{"compound": "SmCuP2", "space_group": "I4/mmm", "method": "PBE", "volumetric mass density [g/cc]": 6.46, "energy above the lowest-energy combination of other phases [meV atom⁻¹]": 32, "DOS at E_F [per eV per atom]": 0.21}
{"compound": "LiBF4", "space_group": "I41/a", "method": "r2SCAN", "volumetric mass density [g/cc]": 2.42, "energy above the lowest-energy combination of other phases [meV atom⁻¹]": 33, "cohesive energy [eV per atom]": 5.02, "experimental value": "LiBF4 (orthorhombic): density 1.967 g/cm³"}
{"compound": "rhombohedral KLi6IrO6 (potassium lithium iridium oxide)", "space_group": "R-3m", "method": "r2SCAN", "volumetric mass density [g/cc]": 4.48, "energy above the lowest-energy combination of other phases [meV atom⁻¹]": -2, "cohesive energy [eV per atom]": 4.22}
{"compound": "Hf3Ti", "space_group": "R3m", "method": "r2SCAN", "volumetric mass density [g/cc]": 11.39, "energy above the lowest-energy combination of other phases [meV atom⁻¹]": 89, "cohesive energy [eV per atom]": 5.85, "DOS at E_F [per eV per atom]": 1.06}